Fe8Ga in C2/m, (110) surface
functional: r²SCAN
surface energy: 2.43 J/m²

GaSbO3 in R-3, (0001) facet
functional: r²SCAN
surface energy: 0.03 J/m²

Y3TaO7 in Cmcm, (110) surface
functional: r²SCAN
surface energy: 1.22 J/m²

VO(AsO4) in Cc, (101) facet
functional: r²SCAN+rVV10
remark: may be polar
surface energy: 0.87 J/m²

Tb5ZrN6 (terbium zirconium nitride) in C2/m, (131) facet
functional: r²SCAN
surface energy: 1.19 J/m²

ScTi2GeN2 in P63mc, (0001) facet
functional: r²SCAN
surface energy: 2.24 J/m²

α-GaN, (11-20) facet
functional: r²SCAN
surface energy: 1.96 J/m²

V3B4 (vanadium boride) in Immm, (110) facet
functional: r²SCAN
surface energy: 3.23 J/m²

intermetallic MgNbRhZn in F-43m, (331) facet
functional: r²SCAN
remark: may be polar
surface energy: 1.92 J/m²

Cu9O8(O2) in P-1, (001) facet
functional: r²SCAN+U+rVV10
surface energy: 0.62 J/m²

HgZn17PdTe18 (mercury zinc palladium telluride) in Pmn21, (100) facet
functional: r²SCAN
surface energy: 0.28 J/m²

intermetallic Ni4CuGa3 in Im-3m, (111) facet, spin polarisation off
functional: r²SCAN
surface energy: 1.75 J/m²

LiNbSeS in P63mc, (0001) facet
functional: r²SCAN+rVV10
remark: may be polar
surface energy: 0.75 J/m²

Pt3Ga2Si4 (platinum gallium silicide) in Pmmn, (021) facet
functional: r²SCAN
surface energy: 1.21 J/m²

ScW3B4 (scandium tungsten boride) in Amm2, (100) facet
functional: PBEsol
surface energy: 3.05 J/m²

Ca2GaTaO6 in P21/c, (111) surface
functional: r²SCAN
surface energy: 1.50 J/m²

ThPt12 in Immm, (110) surface
functional: r²SCAN
surface energy: 1.50 J/m²

CsYCu2OI4 in Pmma, (001) facet
functional: PBEsol
surface energy: 0.01 J/m²

NaNbTe2 in R3m, (01-12) surface
functional: r²SCAN+rVV10
remark: may be polar
surface energy: 0.55 J/m²

Ba6CuSb2 (barium copper antimonide) in P-62m, (10-10) facet
functional: r²SCAN
surface energy: 0.32 J/m²

AgGaSe2 in P-4m2, (112) surface
functional: r²SCAN+rVV10
surface energy: 0.42 J/m²

Ca3Zr4O4 (calcium zirconium oxide) in P-3m1, (01-11) facet
functional: r²SCAN
surface energy: 1.41 J/m²

AgCuI2 (silver copper iodide) in I-42d, (213) facet
functional: r²SCAN+rVV10
surface energy: 0.25 J/m²

LaBN2 in P-1, (1-10) facet
functional: r²SCAN
surface energy: 1.07 J/m²